Mg3Pd12Al in P4/mmm, neutral Pd vacancy (site 2 of 5), 32-atom cell; r2SCAN; mean outward shift of the defect site's first shell of neighbours: -0.088 Å; largest shift of a host atom: 0.142 Å
La₄Te₇ in Cmm2, No. 35, neutral vacant Te site (6-fold site), 33 atoms per supercell; r2SCAN; mean outward shift of the defect site's first shell of neighbours: -0.010 Å; largest shift of a host atom: 0.342 Å
HfZrCS in P6₃mc, No. 186, neutral vacant Hf site, 32 atoms per supercell; r2SCAN; mean outward shift of the defect site's first shell of neighbours: 0.128 Å; largest shift of a host atom: 0.128 Å
SnGe₃Si₁₀ in R3m, No. 160, neutral Sn antisite on the Si site (site 9 of 10), 42 atoms per supercell; r2SCAN; mean outward shift of the defect site's first shell of neighbours: 0.170 Å; largest shift of a host atom: 0.176 Å
Zr4GaSnN2 in P-6m2, neutral Ga-on-Zr antisite (site 1 of 2), 32-atom cell; r2SCAN; mean outward shift of the defect site's first shell of neighbours: 0.181 Å; largest shift of a host atom: 0.182 Å
Nb3CN2 in R32, neutral N-on-C antisite, 48-atom cell; r2SCAN; mean outward shift of the defect site's first shell of neighbours: 0.010 Å; largest shift of a host atom: 0.018 Å
Mg₃La₃AuIn₂ in P31m, No. 157, neutral vacant In site, 27 atoms per supercell; r2SCAN; mean outward shift of the defect site's first shell of neighbours: 0.013 Å; largest shift of a host atom: 0.121 Å
Sr₂FeAlO₆ in P4/mmm, No. 123, neutral vacant Sr site, 40 atoms per supercell; PBEsol; mean outward shift of the defect site's first shell of neighbours: 0.053 Å; largest shift of a host atom: 0.063 Å
Ag₂CuAl₂ in R3m, No. 160, neutral vacant Cu site, 35 atoms per supercell; r2SCAN; mean outward shift of the defect site's first shell of neighbours: 0.011 Å; largest shift of a host atom: 0.111 Å
TaWS2Se2 in P3m1, neutral S-on-W antisite, 24-atom cell; r2SCAN+D3(BJ); mean outward shift of the defect site's first shell of neighbours: 0.105 Å; largest shift of a host atom: 0.187 Å
GeNO2 in Pm, neutral N vacancy (site 1 of 2), 32-atom cell; r2SCAN+D3(BJ); mean outward shift of the defect site's first shell of neighbours: 0.249 Å; largest shift of a host atom: 0.361 Å
ordered Hf₀.₂₅Ti₀.₇₅O₂ in Cm, No. 8, neutral vacant O site (site 1 of 8), 36 atoms per supercell; r2SCAN; mean outward shift of the defect site's first shell of neighbours: 0.229 Å; largest shift of a host atom: 0.424 Å
Zr₂Pd₃Te₁₀ in P-1, No. 2, neutral Pd antisite on the Te site (site 1 of 5), 30 atoms per supercell; rVV10; mean outward shift of the defect site's first shell of neighbours: -0.044 Å; largest shift of a host atom: 0.873 Å
ordered CaRh₂In₀.₅Ga₁.₅ in P-4m2, No. 115, neutral Rh antisite on the Ga site (5-fold site), 30 atoms per supercell; r2SCAN; mean outward shift of the defect site's first shell of neighbours: -0.018 Å; largest shift of a host atom: 0.239 Å
MgPd₄Zn₂Ga in P4/mmm, No. 123, neutral Ga antisite on the Zn site (next to 4 Mg and 8 Pd), 32 atoms per supercell; r2SCAN; mean outward shift of the defect site's first shell of neighbours: -0.002 Å; largest shift of a host atom: 0.024 Å
SbSBr in Pnma, No. 62, neutral S antisite on the Sb site, 24 atoms per supercell; r2SCAN+D3(BJ); mean outward shift of the defect site's first shell of neighbours: 0.032 Å; largest shift of a host atom: 0.295 Å
Ru6Al5P in Immm, neutral Al-on-Ru antisite (next to 6 Al, 2 P and 6 Ru), 24-atom cell; r2SCAN; mean outward shift of the defect site's first shell of neighbours: 0.032 Å; largest shift of a host atom: 0.259 Å
HfZrTi3N5 in I4mm, neutral Ti-on-Hf antisite, 50-atom cell; r2SCAN; mean outward shift of the defect site's first shell of neighbours: -0.027 Å; largest shift of a host atom: 0.045 Å
ordered Cd₀.₅Hg₀.₂₅Zn₀.₂₅Te in Pmm2, No. 25, neutral vacant Zn site, 32 atoms per supercell; r2SCAN; mean outward shift of the defect site's first shell of neighbours: -0.112 Å; largest shift of a host atom: 0.176 Å
Ga₅AlN₅As in P3m1, No. 156, neutral vacant Ga site (site 2 of 5), 48 atoms per supercell; PBEsol; mean outward shift of the defect site's first shell of neighbours: 0.073 Å; largest shift of a host atom: 0.812 Å
Ca₂Pt₄CuGe₃ in P-4m2, No. 115, neutral vacant Pt site (site 3 of 3), 30 atoms per supercell; r2SCAN; mean outward shift of the defect site's first shell of neighbours: -0.241 Å; largest shift of a host atom: 0.523 Å
Nb2WMo in P4/mmm, neutral W-on-Mo antisite, 32-atom cell; r2SCAN; mean outward shift of the defect site's first shell of neighbours: 0.005 Å; largest shift of a host atom: 0.008 Å
In₁₂GaSn₃ in P4/mmm, No. 123, neutral vacant In site (site 5 of 5), 32 atoms per supercell; r2SCAN; mean outward shift of the defect site's first shell of neighbours: -0.121 Å; largest shift of a host atom: 0.396 Å
Ga8As3Sb5 in Amm2, neutral Ga-on-As antisite (site 2 of 2), 32-atom cell; r2SCAN; mean outward shift of the defect site's first shell of neighbours: -0.028 Å; largest shift of a host atom: 0.065 Å